First-principles data

Zn3Mg5O8 (I4/mmm, no. 139), substitutional Cd on the Mg site (site 2 of 2), 1 in 10 / PET-OMat-S (machine-learned potential) / energy of substitution: 4.12 eV
AgCoRu6 (P4/mmm, no. 123), substitutional Zn on the Ag site, 1 in 4 / HSE / energy of substitution: -1.49 eV
Sr3Li4Ge2N6 (C2/m, no. 12), substitutional P on the N site (5-fold site), 1 in 18 / r²SCAN / energy of substitution: 0.44 eV
Al5W (P6322, no. 182), substitutional Y on the W site, 1 in 8 / r²SCAN+D3(BJ)-ATM (remark: doubtful) / energy of substitution: 1.62 eV
PtRhWV (Pmmm, no. 47), substitutional Cu on the Pt site, 1 in 8 / HSE / energy of substitution: 1.94 eV
Sn2Ge2Si3 (P1), Sb substituting for Si (site 5 of 6), 1 in 12 / rev-vdW-DF2 (remark: doubtful: it includes the strain energy of another functional's geometry) / energy of substitution: 0.56 eV
CaB12Sn (Fm-3m, no. 225), substitutional N on the B site, 1 in 48 / HSE / energy of substitution: 2.29 eV
AlZr6Te2 (P31m, no. 157), substitutional Br on the Te site, 1 in 6 / r²SCAN / energy of substitution: 1.75 eV